interstitial H near the interface of SiO2 on Si(001) (model 3), 5.6 Å into the amorphous SiO2 from interface 1, bonded to 1 O at charge +1, bonded to 1 Si at charge -1 by HISS (remark: one site in one model; a metastable level in HSE06; a lower state of another sort isn't counted; its depth differs with its charge; the same calculation in HSE06 missed its lab check) -> thermodynamic charge-state transition energy (0/-1) from the top of the silicon valence band 0.71 eV